Simulation summary

magnesium tin zinc oxide (Mg2SnZnO4) (I4mm, tetragonal), (110) surface plane, thickness t = 8.7 Å; SevenNet-l3i5 (machine-learned potential); surface energy per unit area -0.1 J/m2
titanium nickel germanide (TiNiGe2) (Pmn21, orthorhombic), (010) surface plane, thickness t = 11.5 Å; PBE (remark: doubtful: it includes the strain energy of another functional's geometry); surface energy per unit area 1.1 J/m2
Fe2CoNi intermetallic (Cmcm, orthorhombic), (001) surface plane, thickness t = 8.2 Å; PET-OMat-S (machine-learned potential); surface energy per unit area 2.1 J/m2
ruthenium diboride (100) surface (Pmmn, orthorhombic), thickness t = 4.3 Å; r2SCAN+rVV10 (remark: doubtful: it includes the strain energy of another functional's geometry); surface energy per unit area 3.1 J/m2
2H-copper scandium oxide (11-20) surface (P63/mmc, hexagonal), thickness t = 8.0 Å; PBE (remark: doubtful: it includes the strain energy of another functional's geometry); surface energy per unit area 1.1 J/m2
anatase hafnium oxide (001) surface, thickness t = 10.5 Å; PBE (remark: doubtful: it includes the strain energy of another functional's geometry); surface energy per unit area 1.2 J/m2
hcp nickel (0001) surface (P63/mmc, hexagonal), thickness t = 8.0 Å; PET-OMat-S (machine-learned potential); surface energy per unit area 2.0 J/m2 [measured: Ni (Fm-3m): mean surface energy 2.28 J/m² (crystal-vapor)]
ferroelectric LiTaO3 (R3c), (11-20) surface, 7.8 Å film; MACE-MPA-0+D3(BJ) (machine-learned potential); surface energy per unit area 1.6 J/m2
indium aluminum nitride (InAlN2) (P3m1, trigonal), (11-20) surface plane, thickness t = 8.3 Å; PBE+D3(BJ) (remark: doubtful: it includes the strain energy of another functional's geometry); surface energy per unit area 1.7 J/m2
MgIn5 intermetallic (P-62m, hexagonal), (10-10) surface plane, thickness t = 15.1 Å; PBE; surface energy per unit area 0.3 J/m2
stishovite (SiO2) (P42/mnm), (110) surface, 9.0 Å film; LDA (remark: doubtful: it includes the strain energy of another functional's geometry); surface energy per unit area 1.7 J/m2 [measured: SiO2 (phase not stated): mean surface energy 0.307 J/m² (silica)]
yttrium niobate (001) surface (P2/c, monoclinic), thickness t = 13.1 Å; PBE (remark: doubtful: it includes the strain energy of another functional's geometry); surface energy per unit area 0.9 J/m2